DFT results

We ran DFT-r2SCAN on an extra O atom in amorphous Pd80Si20 (in one cell, at the highest saddle of the easiest endless path, with nearby atoms Pd 2.04, Pd 2.04, Pd 2.08, Pd 2.25 Å away, without zero-point energy) (remark: not checked against measurements; for H in metallic glasses such barriers are mostly above the measured ones; a learned potential made the glass) and found that its activation energy for permeation per atom relative to triplet O2 gas is 0.76 eV and its diffusion energy barrier is 1.58 eV.

We ran PBEsol on rescaled r2SCAN geometries on one additional O atom incorporated in an amorphous Hf41Si11N48 matrix (single configuration, highest saddle point along the easiest infinite (percolating) pathway, Si/Hf/Hf/Hf neighbours at 1.61/2.38/2.43/2.52 Å, no zero-point correction) (remark: not checked against measurements; an unconverged hop may be higher; for H in metallic glasses such barriers are mostly above the measured ones; a learned potential made the glass) and found that its activation energy for permeation per atom relative to triplet O2 gas is -2.39 eV and its diffusion energy barrier is 1.77 eV.

When one additional C atom incorporated in an amorphous TaC matrix (single configuration, highest saddle point along the easiest infinite (percolating) pathway, C/Ta/Ta/Ta neighbours at 1.39/2.02/2.05/2.31 Å, no zero-point correction) is calculated with PBEsol on rescaled r2SCAN geometries (remark: not checked against measurements; exchange with the host's own atoms wasn't searched, and may be easier; for H in metallic glasses such barriers are mostly above the measured ones; a learned potential made the glass), the permeation barrier per C atom with respect to diamond is 2.71 eV and the diffusion energy barrier is 2.76 eV.

When one additional C atom incorporated in an amorphous Ir45Ta55 matrix (mean of the supercells, without zero-point correction) is calculated with DFT-r2SCAN (remark: not checked against measurements; for H in metallic glasses such barriers are mostly above the measured ones; a learned potential made the glass), the permeation barrier per C atom with respect to diamond is 1.38 eV and the diffusion energy barrier is 2.82 eV.

We ran RPBE on rescaled r2SCAN geometries on one additional F atom incorporated in an amorphous Ta50N32O18 matrix (in one cell, at the highest saddle of the easiest endless path, with nearby atoms O 2.14, Ta 2.20, O 2.33, O 2.34, Ta 2.35, Ta 2.41 Å away, without zero-point energy) (remark: not checked against measurements; a cell of the glass isn't fully settled; the settled glass's own saddles weren't calculated, which makes the barrier unsure; for H in metallic glasses such barriers are mostly above the measured ones; a learned potential made the glass) and found that its activation energy of permeability (per atom, from F2 gas) is -0.09 eV.

When an extra Cl atom in amorphous Ta75Si25 (in one cell, at the highest saddle of the easiest endless path, with nearby atoms Si 2.34, Ta 2.37, Ta 2.38, Ta 2.40, Ta 2.80 Å away, without zero-point energy) is calculated with RPBE on rescaled r2SCAN geometries (remark: not checked against measurements; for H in metallic glasses such barriers are mostly above the measured ones; a learned potential made the glass), the activation energy of permeability (per atom, from Cl2 gas) is 3.47 eV.

We ran PBEsol on rescaled r2SCAN geometries on one additional B atom incorporated in an amorphous Ta4N5 matrix (in one cell, at the highest saddle of the easiest endless path, with nearby atoms N 1.43, Ta 2.16, Ta 2.28, Ta 2.52, Ta 2.64 Å away, without zero-point energy) (remark: not checked against measurements; for H in metallic glasses such barriers are mostly above the measured ones; a learned potential made the glass) and found that its Ea for permeation per atom, referenced to α-rhombohedral B is 2.25 eV and its diffusion energy barrier is 2.96 eV.

When one additional C atom incorporated in an amorphous WN matrix (single configuration, highest saddle point along the easiest infinite (percolating) pathway, N/W/W/W neighbours at 1.37/2.01/2.02/2.32 Å, no zero-point correction) is calculated with PBEsol on rescaled r2SCAN geometries (remark: not checked against measurements; a lower path may have been missed; for H in metallic glasses such barriers are mostly above the measured ones; a learned potential made the glass), the permeation barrier per C atom with respect to diamond is 3.60 eV.